Nb (Im-3m, no. 229), H–vacancy complex, H in 5-fold Nb coordination | r2SCAN meta-GGA | d_min(H-Nb) 1.95 Å | H–vacancy distance (vacancy on the nearest ideal Nb site) 1.46 Å
gaseous RhFCl, name: chlorofluororhodium | ωB97M-V//ωB97X-D3(BJ) | Rh(4d) character of the hole left by vertical ionisation 100 % | r.m.s. radius of the orbital that loses an electron on vertical ionisation 0.9 Å